r2SCAN+rVV10 predicts that a C atom (bonded to 2 F, and to 2 Rh of the surface) of intact adsorbed CF2 on bare Rh(111) surface (coverage 1.01 per nm²) has a bond length C-F of 1.36 Å, a bond length C-Rh (to the surface) of 2.01 Å and a height above the adsorbate-free surface's top heavy atom of 1.6 Å. DD-RSH-CAM predicts that substitutional Au on the Si site in tetragonal ordered Ge₀.₂₅Si₀.₇₅ (P4̄m2) (an ordered alloy, on the 2g site with 2 Si + 2 Ge neighbours at a mean 2.38 Å) (remark: this method missed its lab check on levels) has an emission width at 300 K (hole capture at charge -1) of 0.16 eV. HSE06 ΔSCF predicts that an O atom (bonded to 1 Ga at 1.90 Å, 1 Hf at 2.11 Å and 2 In at 2.22 to 2.29 Å; 2.4 Å from the defect's centre; 1.2 Å into the amorphous In3GaZn2O8 from the interface) at an O vacancy (charge 0; 1.6 Å into the amorphous In3GaZn2O8 from the interface) in a stack of amorphous HfO2 on amorphous In3GaZn2O8 (remark: atoms' shifts narrowly missed their lab check; one small model of the interface) has a core-level O 1s binding-energy shift (relative to the same atom without the defect) of 0.21 eV. HSE06 on r2SCAN geometries gives an O atom (bonded to 4 In; 3.21 Å from the defect) at interstitial H (charge -1; as H on metal; nearest metals Ga at 1.7 Å, Ga at 2.2 Å, In at 2.3 Å, In at 2.9 Å and Ga at 3.1 Å) in amorphous ternary oxide containing indium and gallium in a mole ratio of 1 to 1 (remark: such values missed their lab check; a learned potential made the glass; usually not the lowest form at this charge; includes a lasting rearrangement of the glass) a quadrupole coupling C_Q of ¹⁷O of 1.49 MHz. RPBE//rev-vdW-DF2 gives the decomposition of surface-bound CCOH to surface-bound CCO and hydrogen adatom on Ir(211) (remark: not checked against measurements) a reaction energy (each species adsorbed separately) of -0.16 eV. r2SCAN+rVV10 predicts that Co_4 on clean β-Mo₂N(001) (lowest form found, unreacted with the surface) (remark: this method missed its lab check; rests on an intact structure that is metastable against reacting with the surface; the program warned about an electronic state; the slab's magnetism may be an artefact) has a binding energy per atom against isolated adatoms (positive if bound) of 0.29 eV, an energy to detach one atom as an isolated adatom of 0.47 eV, a binding energy per atom against free atoms (positive if bound) of 4.05 eV and an energy to split into adsorbed clusters of 2 and 2 atoms of 1.25 eV. r2SCAN predicts that an In atom (bonded to 6 O; 2.60 Å from the defect) at interstitial H (charge -1; as a hydroxyl; nearest metals Zn at 2.2 Å, In at 2.4 Å, In at 2.6 Å, In at 2.7 Å and Ga at 3.0 Å) in a-InGaZnO (In:Ga:Zn = 3:1:2) (remark: such values missed their lab check, which had only other elements; a learned potential made the glass; metals trap two of the electrons, and in HSE06 such forms are almost never as stable as charge +1) has a quadrupole coupling C_Q of ¹¹⁵In of -217 MHz and a field-gradient asymmetry η of 0.48. LC-ωPBE-D3(BJ)/SMD//B3LYP-D4 gives the process HCl + Hf(OH)₃(OHf(OH)₃) → HfCl(OH)₃ + Hf(OH)₄ in the aqueous phase (undissociated molecules at 1 mol/L in pure water, no explicit solvent) (remark: checked against only a few measurements) a Gibbs energy of reaction at 25 °C of -36.1 kJ/mol. RPBE//r2SCAN+rVV10 predicts that the reaction InCH3(g) → InCH3* (adsorption of a growth species) on otherwise bare Si(001)-2×1 surface with a full top layer of As atoms (2.36 nm² cell) (remark: not checked against measurements) has an adsorption energy (negative if bound) of -0.37 eV. r2SCAN gives a Zn atom (bonded to 4 O; 3.45 Å from the defect) at interstitial H (charge +1; as a hydroxyl; nearest metals Zn at 2.5 Å, Zn at 2.5 Å, Zn at 2.5 Å, Zn at 2.6 Å and Zn at 2.7 Å) in amorphous ternary oxide containing indium and zinc in a mole ratio of 1 to 5 (remark: not checked against measurements; a learned potential made the glass; without the cell's charged background, about 0.2 eV higher per unit of positive charge; with the core hole its sign may differ) an initial-state Zn 1s binding-energy shift (relative to its element's mean in the defect-free film) of 0.22 eV and an initial-state Zn 1s binding-energy shift (relative to the same atom without the defect) of 0.04 eV. r2SCAN on r2SCAN+rVV10 geometries gives reacted Si(nPr)Cl3 (split into C3H7Cl2Si (on O) and Cl (on Si)) on dehydrated a-SiO₂ (strained, exposed Si sites, 1.4 free OH nm⁻²) (coverage 0.69 per nm²) (remark: one small patch, and a learned potential made the glass; the surface is metastable, as it has a lower form; other products may be lower) a shift of the vacuum level by the adsorbate (relative to the adsorbate-free surface) of -0.24 eV. scalar-relativistic ωB97M-V predicts that the S–Rb pair (neutral atoms, isolated) (lowest electronic state found, relative to the separate atoms) (remark: not checked against measurements) has an interaction energy (1.8 Å apart) of 4.238 eV, an interaction energy (2 Å apart) of 0.690 eV, an interaction energy (2.2 Å apart) of -1.210 eV and an interaction energy (2.4 Å apart) of -2.162 eV. r2SCAN+rVV10 predicts that one N2 molecule in a-SiBCN containing 8 at.% H (Si₂₈B₂₄N₅₄C₈H₁₀ cell) (at one cell's bottleneck, in a ring of 5 Si, 2 B and 7 N atoms, centred 1.59 Å from the nearest atom of the undisturbed glass, closest contact N to H 1.93 Å, at the transition state) (remark: the glass is a bond-switching model; for the intact gas, which may also react with the glass) has a Bader charge of the molecule of -0.07 e, a bond length in the molecule of 1.114 Å, a largest displacement of an atom of the glass of 0.62 Å and a strain energy of the glass of 0.42 eV. HSE06 on r2SCAN geometries predicts that an In atom (neighbours O at 2.10, 2.10, 2.19, 2.20, 2.23 and 2.31 Å; nearest metal Ga at 3.04 Å; 4.02 Å from the defect) at an O vacancy (charge +1; the missing O was bonded to 2 Ga and 1 Zn; nearest metals Ga at 1.6 Å, Ga at 1.9 Å, Zn at 2.1 Å, Zn at 3.0 Å and In at 3.2 Å) in a-InGaZnO (In:Ga:Zn = 2:1:2) (remark: not checked against measurements; a learned potential made the glass; this method's Ga and In couplings were 30 to 70% too small in two measured radicals; the isotropic part lacks core polarization; this form is never the stable one in HSE06) has an isotropic ¹¹⁵In hyperfine coupling of 28.3 MHz, a principal ¹¹⁵In hyperfine value (smallest in size) of 27.2 MHz, a principal ¹¹⁵In hyperfine value (middle in size) of 27.9 MHz and a principal ¹¹⁵In hyperfine value (largest in size) of 29.8 MHz. r2SCAN gives the fcc/B20 interface with Cu(111) ∥ PtAl(001) (listed from the bottom up, matched at 17:4 surface cells, strained by up to 1.9%, each crystal's close-packed rows turned from the last one's by 6°) (remark: an idealized interface) an interlayer spacing (between the lower Cu and the upper PtAl) of 2.42 Å, a shortest Cu-Al distance (between the lower Cu and the upper PtAl) of 2.38 Å and a shortest Cu-Pt distance (between the lower Cu and the upper PtAl) of 2.47 Å. CCSD(T)//ωB97X-D3(BJ) predicts that the AsH(SiH₃) + H⁻ channel of DEA to gaseous AsH₂(SiH₃) (remark: not checked against measurements) has a thermochemical threshold energy at 0 K of 2.38 eV. HSE06 on r2SCAN+rVV10 geometries predicts that polar orthorhombic HfO₂ (space group Pca2_1) with 3.12% of the cations replaced by Al and 3.12% by Ta (stress-free, one quasi-random Hf30AlTaO64 cell) (remark: not checked against measurements) has a calculated band gap (counting any defect levels) of 5.30 eV. HISS predicts that N on O's site in amorphous In-Zn oxide (In:Zn = 1:1) (at an O site originally bonded to Zn at 1.95 Å, In at 2.07 Å, Zn at 2.08 Å, In at 2.14 Å) (remark: a learned potential made the glass; not checked against measurements, and a related check on crystals missed; one site in one model) has a transition level below conduction band (+1/-1) of 1.52 eV and a transition level above valence band (+1/-1) of 1.31 eV. ωB97M-V//ωB97X-D3(BJ) gives gaseous Mn(CO)5⁺ (singlet, cation of: pentacarbonylmanganese) an electronic energy of the triplet relative to the singlet of 0.42 eV. DD-RSH-CAM + a hydrogenic model with r2SCAN's band mass predicts that interstitial Li in cubic BP (remark: a lower state may be missing; this method missed its lab check) has a transition level above valence band (+1/0) of 1.90 eV and a transition level below conduction band (+1/0) of 0.06 eV. PBE0-D3(BJ)//ωB97X-D3(BJ) predicts that the gas-phase dissociative ionization e⁻ + Se(NMe2) → Se⁺ + NMe2 + 2 e⁻ (remark: not checked against measurements) has a thermochemical threshold energy at 0 K of 12.24 eV. transition-state theory on rev-vdW-DF2 on r2SCAN+rVV10 geometries predicts that one H2 molecule in organosilicate glass (SiCOH) with one methyl group to three Si (modelled as Si30C10O55H30) (remark: not checked against measurements; the glass is a bond-switching model; uncertain by an order of magnitude or more; a real film may be far more permeable; in some cells the gas only turns or shifts at the saddle, or the top is approximate, as no saddle converged) has a log10 of the permeability in mol/(m s Pa) (dilute gas, 25 °C, median over 5 cells) of -16.4, a log10 of the permeability in mol/(m s Pa) (dilute gas, 200 °C, median over 5 cells) of -15.0 and a log10 of the permeability in mol/(m s Pa) (dilute gas, 400 °C, median over 5 cells) of -14.3. transition-state theory on r2SCAN+rVV10 gives the reaction O-H* + Ru(tmm)(CO)3 → O-Ru(CO)3(tmm·H)* (Ru(tmm)(CO)3 = tricarbonyl(trimethylenemethane)ruthenium) at a full inhibitor layer of aniline (bound by aniline + OH* → C6H6N* + H2O; 3.9 per nm²), less one molecule per cell, on a-Ta₂O₅ (4.7 OH/nm²) (1.27 nm² cell, gas at 10 Pa) (remark: not checked against measurements; one patch of a glass that a learned potential made; the slab has a lower form; with estimated vibrations) a Arrhenius activation energy of the reaction from the adsorbed state (250 °C) of 1.15 eV, a log10 of the prefactor of the reaction from the adsorbed state in s⁻¹ (250 °C) of 12.3, a log10 of the rate constant of the reaction from the adsorbed state in s⁻¹ (250 °C) of 1.2, a log10 of the reverse rate constant in s⁻¹ (250 °C) of 2.1 and a log10 of the forward rate per site in s⁻¹, ignoring the reverse reaction (250 °C) of -7.2. rev-vdW-DF2 gives solid Ga(C7H9N)Cl2H (C7H9N has SMILES Cc1cncc(C)c1) (molecular crystal, space group P21/c, 4 formula units per primitive cell) (remark: this method missed its lab check on differences between like compounds) a change in zero-point energy on sublimation of -3.9 kJ/mol. LDA + Kubo-Greenwood on PBEsol geometries gives randomly distributed C interstitials in cubic NiAl (Pm3̄m) (11.8 per 100 lattice sites, begun on the site that a learned potential chose, atoms at rest, averaged over directions) (remark: not checked against measurements; the interstitials may not be on their most stable site; another site could change it twofold or more; many interstitials left their starting site; many defects may have changed form on relaxing; a cell changed shape, which a film might not allow) a residual resistivity of 147 μΩ cm and a residual resistivity per defect concentration of 12 μΩ cm per % of sites. r2SCAN+rVV10 with PBEsol's Born charges and ε∞ predicts that an anatase cell of 12 TiO₂ units in which dysprosium replaces 2 of the titanium atoms and 1 oxygen atom is missing (lowest arrangement found, stress-free, space group P1, the ideal anatase cell's axes a ≤ b, single domain at 0 K and fixed strain) (remark: this method missed its lab check; the anatase cell is partly reconstructed) has a lowest principal static permittivity of 24.6, a middle principal static permittivity of 27.4 and a highest principal static permittivity of 37.9. optB88-vdW//rev-vdW-DF2 gives Ta(NH₃)I₅* dissociation to Ta(NH₂)I₅* + H* over ε-TaN(101̄1) with N termination (remark: this method puts whole depositions too far uphill) a reaction energy (each species adsorbed separately) of -1.07 eV. r2SCAN gives the 11 O atoms (those within 4 Å of the defect) at an O vacancy (charge +2; the missing O was bonded to 2 In and 2 Zn; nearest metals In at 2.0 Å, In at 2.2 Å, Zn at 2.7 Å, Zn at 3.2 Å and Zn at 3.7 Å) in a-InGaZnO (In:Ga:Zn = 1:3:2) (remark: not checked against measurements; a learned potential made the glass; without the cell's charged background, about 0.2 eV higher per unit of positive charge) a mean initial-state O 1s binding-energy shift (relative to the same atoms without the defect) of 0.08 eV. LDA predicts that lanthanum-doped Hf₀.₅Zr₀.₅O₂ in the polar Pca2_1 phase, La on 6.25% of cation sites with compensating V_O on 1.56% of O sites ((001) film at -3% biaxial strain, one quasi-random Hf15Zr15La2O63 cell, uniform polarization reversal with the polar and spacer layers swapping roles) (remark: not checked against measurements) has a switching barrier of 55.5 meV per formula unit, an energy of the reversed state relative to the start, with the dopants left in place of 47.6 meV per formula unit and a spontaneous polarization (half the charge switched along c) of 59.0 μC/cm². ωB97M-V//ωB97X-D3(BJ) gives gas-phase MoBr₂(CO)₃ fragmenting into MoBr(CO)₃ and atomic bromine (remark: not checked against measurements; a ground state's spin is unsure) a bond dissociation energy at 0 K of 2.47 eV. rev-vdW-DF2 gives Mo(110): cyclo[CCH₂CH(O)CHCHCH]* → cyclo[CCHCH(O)CHCHCH]* + H* a C-H distance in the transition state (breaking bond) of 1.56 Å, a magnitude of the transition state's imaginary frequency (rigid slab) of 1008 cm-1, a net Bader charge on the adsorbate in the transition state of -1.98 e and a zero-point correction to the forward barrier of -0.16 eV. r2SCAN+rVV10 gives the intra-sublayer S divacancy in free-standing 1T-phase monolayer ZrS₂ (remark: a further charge may be stable) a most stable charge with Fermi level in mid gap of 2 e.